DFT results

Q: What does PBEsol give for CaCu2O4Sr [#139] (under biaxial strain of +1% in the (001) plane)?
A: The DOS near E_F (about ±0.2 eV) is 0.198 states/eV per atom.

Task: estimate the PBEsol result for OPb6 [#163].
Answer: average volume per atom 26.4 Å³ per atom

Q: What does PBE give for W3Ta [P2/m]?
A: The average Ta-site bond length (8 nearest neighbors) is 2.786 Å.

Task: estimate the PBEsol result for BaTiO3 [Amm2].
Answer: electron band mass 0.68 mₑ
In the lab, BaTiO3 (phase not stated) shows an electron mass of 10 m_e (smallest effective mass, slightly oxygen-deficient).

Q: What does PBEsol give for Hf3Nb3Al2C4 [P3m1]?
A: The formation energy from the elements is -0.73 eV per atom.

Q: What does PET-OMAD-S+D3(BJ) (machine-learned potential) give for cubic perovskite CsCaF3 [Pm-3m] (+3% biaxial strain in the (001) plane)?
A: The average volume per atom is 18.5 Å³ per atom.

Task: estimate the SevenNet-0 (machine-learned potential) result for BiKO6Ti2 [#38].
Answer: average volume per atom 12.8 Å³ per atom

Task: estimate the PBE result for O8TiV2W [#10] (under uniaxial strain of +3% in the [001] direction).
Answer: cell parameter a 4.610 Å, lattice parameter b 2.893 Å, unit-cell parameter c 9.663 Å, D_calc 5.947 g/cc, nearest-neighbor distance averaged over all atoms 1.942 Å and minimum first-shell distance around W 1.934 Å

Q: What does r2SCAN+rVV10 give for Hf2SSe3 [#156] (under biaxial strain of +2% in the (0001) plane, other dimensions fixed)?
A: The lowest optical-branch frequency at the BZ center (negative for an imaginary mode) is 19.58 cm^-1.

Q: What does PBE give for B2 MnNi [#221] (under biaxial strain of +1.2% in the (110) plane) (remark: not the ground state)?
A: The computed bandgap is 0.00 eV.
Experimentally, unstrained MnNi (L1_0, P4/mmm) has a band gap of 0 eV (a metal, no gap).

Q: What does PET-MAD-S 1.6 (machine-learned potential) give for MgO2Sn [#74] (Imma-ordered)?
A: The average volume per atom is 17.9 Å³ per atom.

Q: What does PBEsol give for La2LuO6Y [#6] (remark: doubtful)?
A: The electron band mass is 0.67 mₑ.